{"formula": "4H-SiC", "sg": "No. 186", "case": "boron–gallium defect pair (B(C)–Ga(Si)), 4H polytype, charge 0, on the C site with 4 Si at 1.89 Å and the Si site with 4 C at 1.89 to 1.90 Å, atom: Si with 3 C at 1.87 to 1.91 Å and 1 B at 1.92 Å, 1.9 Å from the defect", "xc": "HSE06 ΔSCF on r2SCAN geometries", "remark": "such values missed their lab check; the frozen core may make Si's shifts 10 to 20% too large", "Si 2p BE shift referenced to the same crystallographic site in the pristine host [eV]": -0.53, "Si 2p core-level binding energy shift relative to the average over Si sites in the perfect crystal [eV]": -0.55}
{"formula": "HfO₂/SiO₂ gate stack on Si₀.₇₅Ge₀.₂₅(001) biaxially strained to Si", "case": "Si atom (bonded to 1 O at 1.61 Å, 1 Cl at 2.06 Å and 2 Ge at 2.36 Å; bonded to the added Cl; 0.4 Å into the Si0.75Ge0.25 from the Si0.75Ge0.25/SiO2 interface at the channel's lower face) at a Si dangling bond (backed by two Ge and one O) with added Cl (charge 0; 0.5 Å into the amorphous SiO2 from the Si0.75Ge0.25/SiO2 interface at the channel's lower face) in a stack", "xc": "r2SCAN ΔSCF on HSE06 geometries", "remark": "atoms' shifts narrowly missed their lab check; one small model of the interface; the alloy is an ordered stand-in; the frozen core made Si's shifts 12% too large in test molecules", "Si 2p binding energy shift with respect to the same atom without the defect [eV]": 0.67}
{"formula": "hafnon (HfSiO₄)", "case": "vacancy–hydrogen defect pair (V(O)–Hᵢ), charge -3, atom: Si with 1 H at 1.75 Å, 3 O at 1.76 to 1.79 Å and 1 Hf at 2.52 Å, 1.2 Å from the defect", "xc": "PBEsol ΔSCF on r2SCAN geometries", "remark": "such values missed their lab check; the frozen core may make Si's shifts 10 to 20% too large", "Si 2p BE shift vs. pristine crystal [eV]": -3.01}
{"formula": "nitrided SiO₂ layer on (001)-oriented Si", "case": "Si atom (bonded to 3 O at 1.61 to 1.62 Å and 1 N at 1.73 Å; 2.1 Å from the defect's centre; 1.7 Å into the amorphous SiO2 from the interface) at an N dangling bond (backed by two Si) with added F (charge 0; 2.1 Å into the amorphous SiO2 from the interface) in a stack", "xc": "PBEsol ΔSCF on HSE06 geometries", "remark": "atoms' shifts narrowly missed their lab check; one small model of the interface; the frozen core made Si's shifts 12% too large in test molecules; includes this model's interface dipole", "Si 2p XPS chemical shift from the mean binding energy inside the defect-free silicon [eV]": 3.26, "initial-state Si 2p CLS vs. the mean line of the defect-free Si interior [eV]": 1.47, "Si 2p XPS shift, screening part (ref. average peak position inside defect-free silicon) [eV]": 1.79}
{"formula": "SiO2 on Si0.5Ge0.5(001) strained to Si", "case": "Si atom (bonded to 1 O at 1.67 Å, 1 Si at 2.38 Å and 1 Ge at 2.43 Å; 1.4 Å from the defect's centre; 0.6 Å into the Si0.5Ge0.5 from the interface) at an O vacancy (charge 0; 0.2 Å into the Si0.5Ge0.5 from the interface) in a stack", "xc": "PBEsol ΔSCF on HSE06 geometries", "remark": "atoms' shifts narrowly missed their lab check; one small model of the interface; the alloy is an ordered stand-in; the frozen core made Si's shifts 12% too large in test molecules", "Si 2p core-level shift relative to the mean binding energy inside defect-free Si₀.₅Ge₀.₅ [eV]": 1.17, "initial-state contribution to the Si 2p core-level shift relative to the mean line position inside defect-free Si₀.₅Ge₀.₅ [eV]": 1.05, "total Si 2p BE shift minus its initial-state part (ref. mean line inside defect-free Si₀.₅Ge₀.₅) [eV]": 0.12}
{"formula": "4H-SiC/SiO₂ heterostructure formed on the polar faces", "case": "Si atom (bonded to 3 O at 1.64 to 1.66 Å and 1 Si at 2.49 Å; 1.3 Å from the defect's centre; 4.6 Å into the amorphous SiO2 from the interface at the C face (000-1) of 4H-SiC) at an O vacancy (charge 0; 4.3 Å into the amorphous SiO2 from the interface at the C face (000-1) of 4H-SiC) in a stack", "xc": "r2SCAN ΔSCF on HSE06 geometries", "remark": "atoms' shifts narrowly missed their lab check; one small model of the interface; the frozen core made Si's shifts 12% too large in test molecules", "Si 2p binding energy shift with respect to the same atom without the defect [eV]": -0.77}
{"formula": "SiO2 on Si0.75Ge0.25(001) strained to Si", "case": "Si atom (bonded to 4 Si at 2.34 to 2.62 Å; 2.1 Å from the defect's centre; 3.4 Å into the Si0.75Ge0.25 from the interface) at a Ge vacancy (charge -1; spin moment 1 μB; 2.1 Å into the Si0.75Ge0.25 from the interface) in a stack", "xc": "HSE06 ΔSCF", "remark": "atoms' shifts narrowly missed their lab check; one small model of the interface; the alloy is an ordered stand-in; the mean of any spin-split line; the frozen core made Si's shifts 12% too large in test molecules", "Si 2p core-level shift relative to the mean binding energy inside defect-free Si₀.₇₅Ge₀.₂₅ [eV]": -0.89}
{"formula": "GaN/Si₃N₄ heterostructure formed on the polar surfaces of GaN", "case": "Si atom (bonded to 4 N at 1.69 to 1.81 Å; 1.7 Å from the defect's centre; 3.0 Å into the amorphous Si3N4 from the interface at the N face (000-1) of GaN) at an N vacancy (charge +3; 4.0 Å into the amorphous Si3N4 from the interface at the N face (000-1) of GaN) in a stack", "xc": "r2SCAN ΔSCF on HSE06 geometries", "remark": "atoms' shifts narrowly missed their lab check; one small model of the interface; the frozen core made Si's shifts 12% too large in test molecules", "ΔE_B(Si 2p) referenced to the average line position inside the a-Si₃N₄ layer without the defect [eV]": 1.06}
{"formula": "SiO₂ film on Si₃N₄", "case": "Si atom (bonded to 3 N at 1.74 to 1.77 Å and 1 Se at 2.19 Å; bonded to the added Se; 6.0 Å into the amorphous Si3N4 from the other interface) at an N dangling bond (backed by two Si) with Se in place of the N (charge 0; 5.6 Å into the amorphous Si3N4 from the interface) in a stack", "xc": "PBEsol ΔSCF on HSE06 geometries", "remark": "atoms' shifts narrowly missed their lab check; one small model of the interface; the frozen core made Si's shifts 12% too large in test molecules", "Si 2p binding energy shift with respect to the same atom without the defect [eV]": -0.32, "initial-state term of ΔE_B(Si 2p) relative to the same atom in the defect-free model [eV]": -0.01, "ΔE_B^final(Si 2p), screening term only, vs. the same atom without the defect [eV]": -0.31}
{"formula": "Si₂N₂O film on the Si(001) substrate", "case": "Si atom (bonded to 3 O at 1.63 to 1.66 Å and 1 Si at 2.47 Å; 1.4 Å from the defect's centre; 1.3 Å into the amorphous Si2N2O from the interface) at an O vacancy (charge 0; 0.1 Å into the Si from the interface) in a stack", "xc": "PBEsol ΔSCF on HSE06 geometries", "remark": "atoms' shifts narrowly missed their lab check; one small model of the interface; the frozen core made Si's shifts 12% too large in test molecules", "Si 2p binding energy shift with respect to the same atom without the defect [eV]": -0.77, "initial-state term of ΔE_B(Si 2p) relative to the same atom in the defect-free model [eV]": -0.01, "ΔE_B^final(Si 2p), screening term only, vs. the same atom without the defect [eV]": -0.76}
{"formula": "Hf0.5Zr0.5O2/SiO2 on Si(001)", "case": "Si atom (bonded to 1 H at 1.45 Å and 3 O at 1.61 to 1.71 Å; bonded to the added H; 1.2 Å into the amorphous SiO2 from the SiO2/Hf0.5Zr0.5O2 interface nearest the channel's lower face) at interstitial H (charge -1; 2.2 Å into the amorphous SiO2 from the SiO2/Hf0.5Zr0.5O2 interface nearest the channel's lower face) in a stack", "xc": "PBEsol ΔSCF on HSE06 geometries", "remark": "atoms' shifts narrowly missed their lab check; one small model of the interface; the frozen core made Si's shifts 12% too large in test molecules", "Si 2p binding energy shift with respect to the same atom without the defect [eV]": -1.04, "initial-state term of ΔE_B(Si 2p) relative to the same atom in the defect-free model [eV]": -1.00, "ΔE_B^final(Si 2p), screening term only, vs. the same atom without the defect [eV]": -0.04}
{"formula": "orthorhombic Hf0.5Zr0.5O2(100) on amorphous SiO2", "case": "Si atom (bonded to 4 O at 1.53 to 1.78 Å; 2.6 Å from the defect's centre; 3.3 Å into the amorphous SiO2 from the interface) at an O vacancy (charge +2; 3.0 Å into the amorphous SiO2 from the interface) in a stack", "xc": "r2SCAN ΔSCF on HSE06 geometries", "remark": "atoms' shifts narrowly missed their lab check; one small model of the interface; the alloy is an ordered stand-in; the frozen core made Si's shifts 12% too large in test molecules", "ΔE_B(Si 2p) referenced to the average line position inside the a-SiO₂ layer without the defect [eV]": 1.82}
{"formula": "GaN/SiO₂ heterostructure formed on the polar surfaces of GaN", "case": "Si atom (bonded to 3 O at 1.60 to 1.72 Å and 1 N at 1.73 Å; 1.5 Å from the defect's centre; 1.0 Å into the amorphous SiO2 from the interface at the N face (000-1) of GaN) at an O vacancy (charge +2; 1.7 Å into the amorphous SiO2 from the interface at the N face (000-1) of GaN) in a stack", "xc": "r2SCAN ΔSCF on HSE06 geometries", "remark": "atoms' shifts narrowly missed their lab check; one small model of the interface; atoms move off their sites; the frozen core made Si's shifts 12% too large in test molecules", "ΔE_B(Si 2p) referenced to the average line position inside the a-SiO₂ layer without the defect [eV]": 1.33}
{"formula": "amorphous Al₂O₃ on an amorphous SiO₂ substrate", "case": "Si atom (bonded to 4 O at 1.59 to 1.67 Å; 4.8 Å from the defect's centre; 1.3 Å into the amorphous SiO2 from the interface) at interstitial H (charge +1; 2.3 Å into the amorphous SiO2 from the interface) in a stack", "xc": "r2SCAN ΔSCF on HSE06 geometries", "remark": "atoms' shifts narrowly missed their lab check; one small model of the interface; includes a wider rearrangement of the stack; the frozen core made Si's shifts 12% too large in test molecules", "Si 2p binding energy shift with respect to the same atom without the defect [eV]": 0.33}
{"formula": "HfSiO4 on Si(001)", "case": "Si atom (bonded to 1 O at 1.67 Å, 2 Si at 2.36 to 2.37 Å and 1 Hf at 2.79 Å; 1.3 Å from the defect's centre; 0.4 Å into the Si from the interface) at an O vacancy (charge 0; 0.4 Å into the amorphous HfSiO4 from the interface) in a stack", "xc": "HSE06 ΔSCF", "remark": "atoms' shifts narrowly missed their lab check; one small model of the interface; the frozen core made Si's shifts 12% too large in test molecules", "Si 2p binding energy shift with respect to the same atom without the defect [eV]": -1.04}
{"formula": "Al₂O₃ on (0001) 4H-SiC", "case": "Si atom (bonded to 4 C at 1.86 to 1.91 Å; 3.6 Å from the defect's centre; 3.3 Å into the 4H-SiC from the interface at the Si face (0001) of 4H-SiC) at interstitial H (charge -1; 5.2 Å into the 4H-SiC from the interface at the Si face (0001) of 4H-SiC) in a stack", "xc": "PBEsol ΔSCF on HSE06 geometries", "remark": "atoms' shifts narrowly missed their lab check; one small model of the interface; the frozen core made Si's shifts 12% too large in test molecules", "Si 2p binding energy shift with respect to the same atom without the defect [eV]": -0.38, "initial-state term of ΔE_B(Si 2p) relative to the same atom in the defect-free model [eV]": -0.38, "ΔE_B^final(Si 2p), screening term only, vs. the same atom without the defect [eV]": 0.00}
{"formula": "HfO2 on Si(001)", "case": "Si atom (bonded to 1 O at 1.67 Å and 2 Si at 2.38 Å; 2.1 Å from the defect's centre; 1.9 Å into the Si from the interface) at a Si vacancy (charge 0; 0.4 Å into the Si from the interface) in a stack", "xc": "PBEsol ΔSCF on HSE06 geometries", "remark": "atoms' shifts narrowly missed their lab check; one small model of the interface; the frozen core made Si's shifts 12% too large in test molecules", "Si 2p binding energy shift with respect to the same atom without the defect [eV]": 1.09, "initial-state term of ΔE_B(Si 2p) relative to the same atom in the defect-free model [eV]": 1.15, "ΔE_B^final(Si 2p), screening term only, vs. the same atom without the defect [eV]": -0.06}
{"formula": "Si4O5N2 on Si(001)", "case": "Si atom (bonded to 3 O at 1.59 to 1.63 Å and 1 N at 1.72 Å; 3.0 Å from the defect's centre; 0.9 Å into the amorphous Si4O5N2 from the interface) at an N vacancy (charge 0; spin moment 1 μB; 3.0 Å into the amorphous Si4O5N2 from the interface) in a stack", "xc": "PBEsol ΔSCF on HSE06 geometries", "remark": "atoms' shifts narrowly missed their lab check; one small model of the interface; the mean of any spin-split line; atoms move off their sites; the frozen core made Si's shifts 12% too large in test molecules; includes this model's interface dipole", "Si 2p XPS chemical shift from the mean binding energy inside the defect-free silicon [eV]": 2.85}